| compound | space group | system | functional | remark | result | experiment |
|---|---|---|---|---|---|---|
| BiMnO3 | R3m | -2% biaxial strain in the (11-20) plane | GGA-PBE | - | cell parameter along the c axis 7.000 Å; density ρ 8.190 g/cm³; mean NN distance 2.013 Å; distance from oxygen to the closest atom in its first coordination shell 1.938 Å; longest O bond length in the first coordination shell 2.255 Å; strain perpendicular to the (11-20) plane 1.495 % | unstrained BiMnO3 (perovskite): density 8.43 g/cm³ (from unit-cell volume) |
| CuZnCr4O8 | I-4m2 | +1.2% biaxial strain in the (100) plane | GGA-PBEsol | - | cell parameter along the c axis 8.122 Å; density ρ 5.451 g/cm³; mean NN distance 1.959 Å; distance from zinc to the closest atom in its first coordination shell 1.960 Å; longest Zn bond length in the first coordination shell 1.968 Å | - |
| 2H-carborundum | - | +1.5% equibiaxial strain in (10-10) | GGA-PBEsol | - | cell parameter along the c axis 5.126 Å; density ρ 3.135 g/cm³; mean NN distance 1.890 Å; distance from silicon to the closest atom in its first coordination shell 1.890 Å; longest Si bond length in the first coordination shell 1.922 Å; strain perpendicular to the (10-10) plane -0.472 % | unstrained SiC (2H (wurtzite), P63mc): a = 3.08, c = 5.05 Å; unstrained SiC (α (2H), P63mc): density 3.18 g/cm³ (single crystal, whiskers) |
| rhombohedral lithium aluminum tetrafluoride | R-3m | - | GGA-PBE | doubtful | cell parameter along the c axis 15.94 Å | - |